DFT results

DFT (r2SCAN) gives Pd16AlBi7 (P4/mmm) a magnetic moment of 0.00 μB/atom.

DFT (r2SCAN) gives KNaPtCuSn2 (#14) a volume of 22.9 Å³/atom.

DFT (r2SCAN) gives Y6Co2Zn (#71) a volume of 24.9 Å³/atom.

DFT (r2SCAN) predicts that LiCuSi2B12(02-21) surface (#160) (remark: may be polar) has a surface energy of 2.02 J/m2.

DFT (r2SCAN) predicts that the (10-12) surface of CsNbTe2 (P63/mmc) has a surface energy of 0.21 J/m2.

HSE06 with spin-orbit coupling where it matters, over all directions predicts that ZnSO4 (#33) has an electron effective mass of 0.49 m_e.

r2SCAN+rVV10 gives ordered MgTe0.2Se0.6S0.2 (#160) a magnetic moment of 0.00 μB/atom.

r2SCAN+rVV10 gives Ag2ZnSiSe4 (#7) a magnetic moment of 0.00 μB/atom.

DFT (r2SCAN) predicts that β-V3S has a density of 6.17 g/cm³, an energy above competing phases of 32 meV/atom, a cohesive energy of 4.87 eV/atom and a states at Fermi level of 0.63 per eV per atom.

DFT (r2SCAN) gives LiSrLa3ZnSb2O12(01-1) surface (#1) a surface energy of 1.05 J/m2.

DFT (r2SCAN) predicts that CeCoGa (Pnma) has a magnetic moment of 0.00 μB/atom.

r2SCAN, without spin-orbit coupling, over all directions gives CaMg7Ni2O10 (#12) an electron effective mass of 2.87 m_e.